According to r²SCAN on HSE06 geometries, C on Al's site next to a vacancy of Al in α-Al2O3 (R-3c) (charge -1, spin 1/2, about C1 symmetry, nucleus: C with 3 O at 1.28 to 1.29 Å, part of the defect, 2.88 Å from the atom with the most spin) (remark: in a test radical the isotropic part was over 25% off the all-electron value) has an isotropic HFCC for ¹³C of -0.05 MHz and a b(¹³C) (where A∥ = a + 2b) of 0.57 MHz.

At the DD-PBE0 on HSE06 geometries level, Zn on Si's site in 4H-SiC (P63mc) (4H polytype, charge +1, spin 3/2, on the hexagonal site of Si, about C3v symmetry, nucleus: C with 4 Si at 1.88 to 1.90 Å, 2.95 Å from the atom with the most spin, mean of 3 alike) shows an isotropic HFCC for ¹³C of 2.41 MHz, a b(¹³C) (where A∥ = a + 2b) of 1.65 MHz and a site spin magnetisation (Voronoi-cell integration) of 0.047 electrons.

At the r²SCAN on HSE06 geometries level, a substitutional fluorine impurity in cubic diamond (C) (charge +2, spin 1/2, about C3v symmetry, nucleus: C with 3 C at 1.47 to 1.48 Å, with the most spin, mean of 3 alike) (remark: in a test radical the isotropic part was over 25% off the all-electron value) shows an isotropic HFCC for ¹³C of 98.6 MHz and a b(¹³C) (where A∥ = a + 2b) of 36.5 MHz.

According to HSE, C on N's site next to C on Si's site in beta-Si3N4 (P63/m) (charge +2, spin 1/2, on the N site with 3 Si at a mean 1.73 Å, about Cs symmetry, nucleus: C with 2 N at 1.36 Å and 1 C at 1.47 Å, part of the defect, 1.47 Å from the atom with the most spin) has an isotropic HFCC for ¹³C of -34.5 MHz, a b(¹³C) (where A∥ = a + 2b) of -1.63 MHz, a site spin magnetisation (Voronoi-cell integration) of -0.001 electrons, a local s-channel spin population (PAW-sphere projection) of -0.005 electrons and a p contribution to the site's PAW-sphere spin magnetisation of -0.017 electrons.